LaMg14Al (Amm2) was studied in r2SCAN meta-GGA, where its NN Mg–Al separation equals 3.00 Å, its smallest magnesium–magnesium separation d_min equals 3.09 Å and its NN La–Al separation equals 3.20 Å. Within r2SCAN meta-GGA, Ca3Cu11 (Immm, no. 71) is found to have a smallest copper–copper separation d_min of 2.42 Å and a NN Ca–Cu separation of 2.87 Å.